Relaxed structures from a DFT study of Bi on As's site at the As core of the 90° Shockley partial in GaAs (F-43m)

They can include metastable forms and reference structures, such as a clean host or a free molecule. Learned potentials proposed many of the starting structures, and made any amorphous part.

The defect in the dipole's cell (As287BiGa288), relaxed in r2SCAN:
576
Lattice="19.6274 -19.6999 0.0151 21.968 19.6999 -0.0305 0 0 16.0337" pbc="T T T"
Ga 22.722 -16 0.009
As 15.68 -13.53 0.01
As 22.621 -13.544 0.007
Ga 18.003 -12.709 0.011
As 10.981 -10.246 0.021
As 17.97 -10.249 0.008
Ga 20.29 -9.435 0.006
As 20.324 -6.976 0.006
As 27.18 -7.015 0
Ga 22.641 -6.154 0.002
Ga 29.479 -6.242 0.019
Ga 8.595 -6.112 0.017
Ga 15.705 -6.138 0
As 29.515 -3.796 0.014
As 8.504 -3.657 0.016
As 22.764 -3.693 0.001
Ga 3.811 -2.864 0.013
Ga 18.19 -2.868 0
Ga 25.083 -2.865 -0.007
As 18.533 -0.425 0
Ga 1.111 0.415 0.02
As 35.437 2.826 0.003
As 21.142 2.871 -0.004
As 14.36 2.998 -0.01
Ga 16.642 3.748 -0.001
Ga 23.471 3.709 -0.005
Ga 37.753 3.71 -0.012
As 30.601 6.115 0.027
As 16.712 6.182 0.004
As 23.582 6.164 -0.002
Ga 19.003 6.99 -0.002
Ga 25.911 6.979 0.003
Ga 32.941 6.965 0
As 12.133 9.406 -0.014
As 19.023 9.436 0.001
As 25.947 9.44 -0.002
Ga 14.43 10.197 0.024
Ga 21.319 10.265 -0.007
Ga 28.271 10.269 0.009
As 21.281 12.72 -0.011
As 28.246 12.731 -0.007
Ga 16.686 13.464 -0.014
Ga 23.583 13.545 -0.013
As 23.474 16 -0.023
Ga 18.851 16.802 -0.026
As 3.451 -0.414 0.077
Ga 7.91 0.397 0.057
Ga 30.581 3.628 0.077
As 14.404 12.636 0.063
Ga 31.839 -3.192 0.169
Ga 13.888 0.616 0.269
Bi 32.326 -0.591 0.703
Ga 11.644 0.607 1.302
As 34.845 -0.61 1.803
Ga 12.179 -6.046 1.943
As 12.242 -3.566 1.851
Ga 24.321 0.427 1.933
As 10.971 2.928 1.894
Ga 8.704 7.005 1.944
As 16.98 -16.817 2.011
Ga 19.286 -15.986 2.014
As 19.17 -13.534 2.012
As 26.046 -13.509 1.987
Ga 14.473 -12.74 2.016
Ga 21.476 -12.717 2.009
As 14.467 -10.258 2.009
As 21.439 -10.262 2.007
As 28.305 -10.264 1.988
Ga 30.616 -9.516 2.002
Ga 9.817 -9.382 2.029
Ga 16.803 -9.431 2.014
Ga 23.74 -9.437 2.007
As 30.608 -7.088 2.009
As 16.841 -6.964 2.018
As 23.765 -6.983 2.007
As 9.829 -6.892 2.016
Ga 19.177 -6.153 2.011
Ga 26.069 -6.178 2.003
As 5.025 -3.666 2.025
As 19.305 -3.693 2.016
As 26.161 -3.718 2.002
Ga 35.132 -3.033 2.015
Ga 21.641 -2.859 2.001
Ga 28.465 -2.93 2.021
Ga 14.685 -2.809 1.978
As 28.749 -0.46 1.984
As 21.968 -0.41 1.984
Ga 17.5 0.41 2.03
Ga 39.278 0.429 1.97
As 4.238 2.871 1.998
As 17.717 2.866 2.003
As 24.636 2.874 1.989
Ga 34.161 3.577 2.02
Ga 20.018 3.698 2.003
Ga 27.008 3.673 2.002
Ga 6.493 3.75 1.959
Ga 13.213 3.816 1.968
As 27.088 6.143 2.002
As 34.1 6.079 1.998
As 13.271 6.234 2
As 20.128 6.153 2.002
Ga 15.575 6.979 2.009
Ga 22.434 6.988 2.002
Ga 29.433 6.956 2.038
As 15.583 9.414 2.023
As 22.472 9.446 2
As 29.461 9.442 2.012
Ga 17.87 10.239 2.005
Ga 24.785 10.275 2
As 17.831 12.687 2.003
As 24.761 12.735 1.994
Ga 20.115 13.525 1.994
Ga 27.078 13.574 2
As 20.004 15.978 1.981
Ga 22.284 16.817 1.979
As 21.964 19.273 1.984
Ga 32.9 -6.323 2.123
Ga 7.346 -2.79 2.062
As 15.211 -0.4 2.059
Ga 4.651 0.423 2.064
As 32.874 -3.894 2.232
As 7.034 -0.338 2.201
As 31.685 2.832 2.165
Ga 30.917 0.514 2.651
As 11.757 -0.362 3.631
Ga 11.193 -2.749 3.912
As 38.112 -0.429 3.935
Ga 27.598 0.41 3.934
Ga 35.747 0.418 3.897
Ga 9.859 3.798 3.923
As 9.847 6.229 3.941
As 20.44 -16.824 4.017
Ga 22.732 -15.996 4.02
As 15.679 -13.538 4.015
As 22.619 -13.545 4.014
Ga 18.002 -12.716 4.014
Ga 24.911 -12.725 4.006
As 10.982 -10.252 4.027
As 17.972 -10.258 4.013
As 24.865 -10.278 4.007
Ga 27.16 -9.483 3.997
Ga 13.307 -9.381 4.005
Ga 20.29 -9.442 4.011
As 20.325 -6.985 4.011
As 27.156 -7.048 4.006
As 13.324 -6.894 3.983
Ga 29.466 -6.339 4.009
Ga 22.636 -6.157 4.008
Ga 15.682 -6.107 4.02
Ga 8.674 -5.996 4.027
As 29.453 -3.92 4.005
As 36.246 -3.781 4.038
As 22.752 -3.701 4.005
As 15.778 -3.642 4.029
As 8.701 -3.49 4.03
Ga 3.785 -2.875 4.017
Ga 25.064 -2.881 4.002
Ga 18.16 -2.85 4.017
As 3.447 -0.421 4.016
As 25.311 -0.424 3.988
Ga 1.131 0.421 3.994
Ga 14.055 0.394 4.046
Ga 20.867 0.421 4.022
As 28.141 2.834 4.036
As 14.286 2.867 3.955
As 21.154 2.871 4.003
As 35.425 2.858 4.004
As 7.575 2.996 3.988
Ga 16.581 3.679 4.001
Ga 23.483 3.705 3.997
Ga 37.759 3.705 3.98
As 16.682 6.134 4.011
As 23.595 6.166 4
Ga 12.137 7.01 4.003
Ga 18.98 6.959 4.005
Ga 25.924 6.993 4.002
Ga 32.942 6.957 4.012
As 12.13 9.436 4.01
As 19.011 9.412 4.005
As 25.969 9.462 4
Ga 14.442 10.179 4.04
Ga 21.308 10.251 4.004
Ga 28.299 10.31 4.009
As 21.272 12.706 3.998
As 28.306 12.792 3.998
Ga 16.694 13.471 4.022
Ga 23.572 13.534 3.995
As 23.457 15.988 3.985
Ga 18.858 16.815 3.984
As 18.521 -0.408 4.074
As 30.587 6.139 4.085
As 14.431 12.605 4.084
Ga 31.663 -3.048 4.223
Ga 30.554 3.667 4.157
Ga 8.073 0.607 4.287
As 31.109 -0.645 4.845
Ga 10.311 0.598 5.325
As 28.802 -0.628 5.794
As 34.778 -0.475 5.924
Ga 39.275 0.422 5.937
As 10.942 2.921 5.904
As 16.965 -16.824 6.018
Ga 19.276 -15.995 6.021
As 19.163 -13.54 6.022
As 26.045 -13.505 6.024
Ga 14.511 -12.697 6.019
Ga 21.471 -12.724 6.02
As 21.431 -10.269 6.018
As 28.309 -10.263 6.001
As 14.485 -10.23 6.006
Ga 30.611 -9.488 6.028
Ga 9.817 -9.384 6.031
Ga 16.817 -9.422 6.015
Ga 23.732 -9.447 6.01
As 30.604 -7.057 6.036
As 16.853 -6.963 6.01
As 23.751 -6.998 6.013
As 9.828 -6.895 6.029
Ga 19.186 -6.153 6.014
Ga 26.055 -6.21 6.012
Ga 12.176 -6.048 6.007
As 26.115 -3.765 6.014
As 5 -3.695 6.013
As 19.312 -3.698 6.01
As 12.229 -3.563 6.005
Ga 28.411 -3.037 5.994
Ga 21.645 -2.865 6.011
Ga 35.082 -2.94 6.014
Ga 7.308 -2.809 6.012
As 21.97 -0.418 6.023
Ga 24.279 0.443 6.01
As 4.235 2.877 6.012
As 17.696 2.861 6.01
As 24.612 2.886 6.013
Ga 13.233 3.708 5.97
Ga 20.012 3.686 6.004
Ga 26.966 3.708 6.009
Ga 34.242 3.699 6.039
Ga 6.5 3.754 6.017
As 20.123 6.145 6.008
As 13.258 6.157 5.99
As 27.072 6.169 6.017
As 34.156 6.161 6.013
Ga 15.556 6.949 6.018
Ga 8.71 6.998 5.962
Ga 22.433 6.977 6.004
As 15.579 9.389 6.039
As 22.469 9.435 6.005
As 29.452 9.47 6.027
Ga 17.871 10.214 6.012
Ga 24.782 10.26 6.004
As 17.845 12.659 6.012
As 24.751 12.718 5.997
Ga 20.121 13.526 6.002
Ga 27.066 13.553 5.995
As 20.013 15.984 5.991
Ga 22.294 16.826 5.991
As 21.992 19.286 5.971
Ga 32.899 -6.292 6.085
Ga 14.641 -2.781 6.056
As 6.753 -0.4 6.093
Ga 4.474 0.414 6.053
Ga 17.323 0.417 6.071
Ga 29.41 6.999 6.059
As 32.868 -3.854 6.156
As 14.931 -0.332 6.197
As 31.911 2.841 6.152
Ga 32.554 0.458 6.474
As 10.201 -0.387 7.634
Ga 10.816 -2.773 7.912
As 25.483 -0.42 7.945
Ga 27.865 0.424 7.907
Ga 35.931 0.387 7.882
Ga 9.874 3.768 7.924
As 20.436 -16.824 8.026
Ga 22.727 -15.996 8.026
As 15.681 -13.529 8.027
As 22.626 -13.539 8.023
Ga 18.003 -12.709 8.028
Ga 24.908 -12.681 8.016
As 10.98 -10.245 8.038
As 17.97 -10.249 8.025
As 24.879 -10.237 8.016
Ga 13.315 -9.411 8.014
Ga 20.29 -9.435 8.022
Ga 27.184 -9.441 8.005
As 20.323 -6.976 8.023
As 27.201 -6.993 8.016
As 13.354 -6.94 7.99
Ga 22.639 -6.154 8.02
Ga 29.506 -6.206 8.034
Ga 8.595 -6.11 8.034
Ga 15.703 -6.138 8.017
As 36.23 -3.795 8
As 8.504 -3.655 8.033
As 15.83 -3.683 8.012
As 22.757 -3.694 8.019
As 29.563 -3.747 8.029
Ga 3.814 -2.863 8.031
Ga 18.188 -2.869 8.019
Ga 25.074 -2.864 8.012
As 18.528 -0.425 8.02
As 38.23 -0.436 7.964
Ga 1.121 0.418 8.039
Ga 20.845 0.423 8.007
As 35.447 2.827 8.021
As 7.631 2.878 7.998
As 21.138 2.871 8.015
As 28.178 2.862 7.985
As 14.361 2.996 8.007
Ga 16.643 3.743 8.016
Ga 23.466 3.711 8.014
Ga 37.76 3.713 8.004
As 30.597 6.117 8.046
As 9.842 6.202 7.96
As 16.714 6.177 8.021
As 23.579 6.165 8.016
Ga 12.14 6.974 7.991
Ga 19.005 6.987 8.015
Ga 25.906 6.983 8.021
Ga 32.937 6.966 8.017
As 12.134 9.406 8.002
As 19.026 9.433 8.02
As 25.945 9.443 8.016
Ga 14.43 10.199 8.038
Ga 21.322 10.263 8.01
Ga 28.267 10.278 8.028
As 21.284 12.717 8.007
As 28.244 12.738 8.011
Ga 16.689 13.463 8.004
Ga 23.586 13.544 8.004
As 23.478 15.999 7.995
Ga 18.852 16.799 7.994
As 3.458 -0.413 8.095
Ga 7.912 0.398 8.073
Ga 30.581 3.63 8.098
As 14.406 12.64 8.076
Ga 31.874 -3.016 8.218
Ga 13.889 0.615 8.286
As 32.437 -0.626 8.739
Ga 11.645 0.606 9.319
As 34.729 -0.615 9.764
As 12.242 -3.565 9.868
As 10.971 2.928 9.91
As 16.987 -16.815 10.026
Ga 19.291 -15.983 10.031
As 19.173 -13.531 10.028
As 26.047 -13.508 10.004
Ga 14.473 -12.741 10.032
Ga 21.479 -12.715 10.025
As 14.466 -10.259 10.025
As 21.441 -10.26 10.023
As 28.306 -10.262 10.005
Ga 30.616 -9.516 10.016
Ga 9.816 -9.379 10.045
Ga 16.802 -9.431 10.031
Ga 23.742 -9.435 10.023
As 30.606 -7.087 10.023
As 16.84 -6.964 10.036
As 23.768 -6.982 10.022
As 9.829 -6.89 10.033
Ga 19.177 -6.153 10.029
Ga 26.072 -6.177 10.017
Ga 12.179 -6.046 9.96
As 5.027 -3.665 10.043
As 19.303 -3.693 10.034
As 26.162 -3.719 10.014
Ga 35.112 -3.035 10.021
Ga 21.639 -2.858 10.02
Ga 28.464 -2.932 10.025
Ga 14.684 -2.809 9.996
As 28.771 -0.473 9.959
As 21.966 -0.41 10.006
Ga 24.318 0.429 9.958
Ga 39.286 0.433 9.979
As 4.24 2.872 10.015
As 17.717 2.865 10.022
As 24.632 2.875 10.006
Ga 34.155 3.577 10.022
Ga 20.017 3.698 10.023
Ga 27.003 3.676 10.016
Ga 6.494 3.752 9.976
Ga 13.213 3.815 9.984
As 27.085 6.146 10.017
As 34.1 6.078 10.01
As 13.271 6.233 10.016
As 20.128 6.152 10.021
Ga 8.705 7.007 9.961
Ga 15.577 6.975 10.022
Ga 22.434 6.988 10.021
As 15.585 9.409 10.033
As 22.472 9.446 10.018
As 29.459 9.448 10.027
Ga 17.872 10.238 10.023
Ga 24.785 10.275 10.019
As 17.834 12.686 10.02
As 24.762 12.735 10.013
Ga 20.119 13.522 10.01
Ga 27.079 13.576 10.019
As 20.008 15.975 9.997
Ga 22.287 16.817 9.995
As 21.968 19.274 9.997
Ga 32.892 -6.313 10.122
Ga 7.348 -2.789 10.08
As 15.21 -0.4 10.078
Ga 4.657 0.425 10.081
Ga 17.498 0.409 10.051
As 31.701 2.778 10.144
Ga 29.429 6.965 10.05
As 32.861 -3.88 10.236
As 7.038 -0.337 10.218
Ga 31.015 0.401 10.437
As 11.756 -0.361 11.649
Ga 11.193 -2.749 11.93
As 38.101 -0.43 11.923
Ga 27.65 0.406 11.93
Ga 35.729 0.416 11.892
Ga 9.859 3.797 11.939
As 20.441 -16.823 12.033
Ga 22.734 -15.995 12.037
As 15.679 -13.538 12.03
As 22.619 -13.545 12.03
Ga 18.003 -12.716 12.03
Ga 24.911 -12.725 12.023
As 10.982 -10.252 12.042
As 17.973 -10.257 12.029
As 24.865 -10.278 12.024
Ga 27.16 -9.483 12.014
Ga 13.307 -9.381 12.021
Ga 20.292 -9.441 12.027
As 20.327 -6.983 12.026
As 27.157 -7.048 12.021
As 13.325 -6.894 11.999
Ga 29.466 -6.341 12.025
Ga 22.639 -6.155 12.023
Ga 15.682 -6.107 12.038
Ga 8.674 -5.996 12.044
As 29.458 -3.923 12.01
As 36.237 -3.768 12.047
As 22.759 -3.698 12.02
As 15.778 -3.642 12.047
As 8.701 -3.49 12.048
Ga 3.786 -2.875 12.034
Ga 25.072 -2.875 12.015
Ga 18.16 -2.849 12.036
As 3.45 -0.42 12.031
As 25.348 -0.421 11.994
Ga 1.136 0.423 12.006
Ga 20.869 0.421 12.043
As 28.148 2.835 12.04
As 14.285 2.867 11.973
As 21.154 2.872 12.022
As 35.423 2.86 12.007
As 7.575 2.996 12.005
Ga 16.58 3.68 12.019
Ga 23.484 3.705 12.015
Ga 37.76 3.704 11.991
As 16.682 6.135 12.027
As 9.847 6.228 11.957
As 23.595 6.166 12.019
Ga 12.137 7.009 12.018
Ga 18.979 6.96 12.023
Ga 25.924 6.993 12.019
Ga 32.942 6.957 12.022
As 12.129 9.436 12.024
As 19.011 9.412 12.023
As 25.969 9.462 12.018
Ga 14.443 10.174 12.045
Ga 21.308 10.251 12.021
Ga 28.299 10.31 12.027
As 21.272 12.706 12.015
As 28.306 12.792 12.016
Ga 16.69 13.479 12.033
Ga 23.573 13.534 12.013
As 23.458 15.987 12.002
Ga 18.855 16.815 11.994
As 18.522 -0.407 12.094
Ga 14.053 0.394 12.064
Ga 30.559 3.652 12.119
As 30.59 6.128 12.077
As 14.431 12.599 12.076
Ga 31.672 -3.059 12.234
Ga 8.073 0.607 12.305
As 31.156 -0.646 12.726
Ga 10.31 0.598 13.344
As 28.871 -0.622 13.785
As 34.797 -0.466 13.932
Ga 39.272 0.424 13.937
As 10.941 2.921 13.922
As 16.96 -16.823 14.031
Ga 19.273 -15.996 14.036
As 19.161 -13.54 14.038
As 26.043 -13.508 14.041
Ga 14.517 -12.69 14.035
Ga 21.47 -12.724 14.036
As 21.431 -10.268 14.034
As 28.306 -10.268 14.017
As 14.489 -10.225 14.022
Ga 30.607 -9.495 14.044
Ga 9.818 -9.387 14.047
Ga 16.82 -9.419 14.032
Ga 23.732 -9.447 14.026
As 16.856 -6.961 14.027
As 23.753 -6.996 14.029
As 9.828 -6.897 14.045
Ga 19.189 -6.151 14.03
Ga 26.058 -6.207 14.026
Ga 12.176 -6.049 14.024
As 26.127 -3.758 14.026
As 5 -3.696 14.031
As 19.318 -3.696 14.026
As 12.229 -3.563 14.022
Ga 28.427 -3.03 13.997
Ga 21.652 -2.864 14.027
Ga 35.072 -2.941 14.03
Ga 7.307 -2.81 14.03
As 21.988 -0.417 14.036
Ga 24.305 0.439 14.017
As 4.234 2.876 14.029
As 17.696 2.863 14.028
As 24.62 2.884 14.027
Ga 13.232 3.71 13.987
Ga 20.012 3.687 14.022
Ga 26.974 3.704 14.016
Ga 34.251 3.715 14.046
Ga 6.499 3.752 14.034
As 20.123 6.146 14.026
As 13.257 6.159 14.007
As 27.077 6.165 14.031
As 34.163 6.173 14.026
Ga 8.708 6.994 13.978
Ga 15.555 6.953 14.033
Ga 22.433 6.977 14.022
As 22.469 9.435 14.023
As 29.456 9.459 14.039
Ga 17.868 10.218 14.027
Ga 24.783 10.26 14.022
As 17.84 12.665 14.025
As 24.751 12.718 14.015
Ga 20.117 13.528 14.017
Ga 27.066 13.551 14.013
As 20.009 15.986 14.003
Ga 22.291 16.826 14.004
As 21.99 19.286 13.976
As 30.599 -7.066 14.053
Ga 32.905 -6.332 14.085
As 32.877 -3.907 14.142
Ga 14.64 -2.78 14.073
As 6.752 -0.401 14.11
Ga 4.472 0.413 14.071
Ga 17.323 0.418 14.089
As 31.904 2.901 14.12
Ga 29.418 6.984 14.063
As 15.575 9.394 14.052
As 14.931 -0.331 14.214
Ga 32.573 0.544 14.287
As 10.2 -0.388 15.653
Ga 10.815 -2.774 15.929
Ga 27.897 0.425 15.926
Ga 35.954 0.39 15.908
Ga 9.873 3.767 15.941
As 20.43 -16.827 16.043
Ga 24.902 -12.689 16.033
As 24.87 -10.247 16.033
Ga 27.173 -9.458 16.022
Ga 13.316 -9.411 16.031
As 13.355 -6.939 16.007
As 36.228 -3.792 16.015
As 15.832 -3.683 16.028
As 25.507 -0.423 15.957
As 38.249 -0.433 15.967
Ga 20.851 0.422 16.017
As 7.63 2.877 16.015
As 28.183 2.862 15.999
As 9.841 6.201 15.978
Ga 12.139 6.975 16.009
